HSE06 run on TaW₅(100) (C2/m), 9.5 Å slab finished: density of states within about 0.2 eV of the Fermi level = 0.576 states/eV per atom
PET-OMAD-S (machine-learned potential) run on Au₂Ag₃ (C2/m) (remark: without LO-TO splitting) finished: highest zone-center phonon = 151 cm⁻¹
PBEsol run on ordered LaP₀.₈As₀.₂, (001)-oriented film, approx. thickness: 11 Å, orientation: {110} (parent cubic basis), substitution: Nd for outermost La finished: mean distance to the nearest neighbour = 2.880 Å, height between the outermost atoms = 8.301 Å, distance from a replaced site to the nearest atom of the rest of the film = 2.824 Å
LDA run on Pd₂ZnIn(110) (Fm3̄m), 11.1 Å slab (remark: doubtful) finished: density of states within about 0.2 eV of the Fermi level = 0.401 states/eV per atom
PBEsol run on Li₂BeSiSe₄ (I4̄) finished: shear modulus (Hill average) = 19.72 GPa, Young's modulus (Hill average) = 51.38 GPa, elastic constant C11 = 67.67 GPa, elastic constant C12 = 25.06 GPa
r2SCAN run on Ti₂RuNiSb₂(110) (I4̄2d), 6.3 Å slab finished: surface energy = 1.73 J/m²
r2SCAN run on HfCuGe2 (P4/nmm), (100) surface, 3.8 Å film finished: work function = 4.50 eV
HSE06 run on Hf3P (Cmcm) (remark: doubtful: it includes the strain energy of another functional's geometry) finished: formation energy = -0.86 eV per atom
HSE06 run on PtNi₃ (R3̄m) finished: calculated band gap = 0.00 eV
r²SCAN+D3(BJ) run on diindium pentatelluride(II), nanosheet, 2-layer-thick film (remark: doubtful: the cells may differ in a second way, such as a distortion that only some of them made, so their differences needn't come from the stated change) finished: cleavage energy = 0.31 J/m²
SCAN+rVV10 run on MoAl₁₂ (Im3̄), neutral aluminum-on-molybdenum antisite defect (Al_{Mo}), Mo-rich environment, 52 atoms per supercell (remark: doubtful: it includes the strain energy of another functional's geometry) finished: formation energy = 2.34 eV
PBEsol+DMFT run on FeAu2Zn (Fm-3m) finished: largest lasting moment of a d shell in the paramagnet = 2.567 μB, largest instantaneous moment of a d shell = 2.709 μB
HSE06 run on Sn₂TiO₄ (P4₂/mbc), carbon incorporated on the oxygen sublattice (C_{O}) (next to 1 Sn and 2 Ti), on 1 of 16 sublattice sites finished: calculated gap between filled and empty levels = 0.755 eV
r2SCAN run on yttrium disilicide (P6/mmm), iridium incorporated on the silicon sublattice (Ir_{Si}), on 1 of 24 sublattice sites (remark: doubtful) finished: substitution energy = -3.02 eV
BEEF-vdW run on Sn₂Si₂Ge₃ (Cm), phosphorus incorporated on the silicon sublattice (P_{Si}) (site 2 of 4), on 1 of 12 sublattice sites (remark: doubtful: it includes the strain energy of another functional's geometry) finished: substitution energy = 0.08 eV
r2SCAN run on TiNb₂Al₂ (P4/mbm), molybdenum incorporated on the titanium sublattice (Mo_{Ti}), on 1 of 6 sublattice sites finished: density of states within about 0.4 eV of the Fermi level = 0.651 states/eV per atom
PBEsol run on tetragonal yttrium niobate(101), 4.7 Å slab finished: ionization energy = 5.84 eV
PBEsol run on Hf₃Pd₂NiGaAl₂ (Amm2) finished: elastic Debye temperature = 346.4 K
LDA run on Ba₂F₅ (Ibam), chlorine incorporated on the fluorine sublattice (Cl_{F}) (site 2 of 3), 10% Cl doping finished: density of states within about 0.4 eV of the Fermi level = 0.387 states/eV per atom
r²SCAN+rVV10 run on NiAs-type AlP (P63/mmc), (10-10) surface, 15.5 Å film finished: calculated band gap = 0.00 eV; vs measured: bulk AlP (F-43m): band gap 2.52 eV
MGGAC run on CaMg₂Rh (Cmcm), neutral calcium monovacancy (V_{Ca}), 32-atom simulation cell finished: density of states within about 0.4 eV of the Fermi level = 0.455 states/eV per atom
r2SCAN run on Rb₂NaMnH₆(112̄0) (P3̄m1), 11.9 Å slab finished: electron affinity = 1.67 eV
r²SCAN+rVV10 run on Ta₂Nb₂Ru(110) (I4/mmm), 6.8 Å slab finished: density of states within about 0.2 eV of the Fermi level = 0.857 states/eV per atom
PBEsol run on NaAgF₂ (P6₃/mmc), neutral silver monovacancy (V_{Ag}), 32-atom simulation cell finished: net spin moment of the cell = 1.001 μB, largest spin moment on one atom = 0.435 μB
HSE06 run on Pd₃NiSe₄ (P4₂/m), neutral native nickel interstitial (Niᵢ), 32-atom supercell, referenced to the pure elements (remark: doubtful: it includes the strain energy of another functional's geometry) finished: formation energy = 1.11 eV
r²SCAN+rVV10 run on YAlGe (I4/mmm), neutral aluminum monovacancy (V_{Al}), 30-atom simulation cell finished: density of states within about 0.4 eV of the Fermi level = 0.338 states/eV per atom
PBEsol run on Cu₂Al₃ (P3̄m1), vanadium incorporated on the aluminum sublattice (11-fold site), on 1 of 18 sublattice sites (remark: doubtful) finished: substitution energy = 0.79 eV
r2SCAN run on AcLaS₄(010) (Cm), 10.3 Å slab finished: ionization energy = 4.90 eV
MACE-MPA-0+D3(BJ) (machine-learned potential) run on ordered W₀.₅Mo₀.₅S₀.₅Se₁.₅ (P2/m), nanosheet, 1-layer-thick film finished: cleavage energy = 0.49 J/m²
HSE06 run on Ti₃TaC (C2/m), neutral tantalum monovacancy (V_{Ta}), 30-atom simulation cell finished: density of states within about 0.4 eV of the Fermi level = 0.674 states/eV per atom
MACE-MPA-0 (machine-learned potential) run on CrAl (P4/nmm), neutral hydrogen in an interstitial position (Hᵢ), Al-rich environment, 32 atoms per supercell finished: formation energy = 0.24 eV
r2SCAN run on HfIr₆Si₄ (P6̄m2), neutral hafnium-on-iridium antisite defect (Hf_{Ir}) (11-fold site), 33-atom simulation cell finished: density of states within about 0.4 eV of the Fermi level = 0.342 states/eV per atom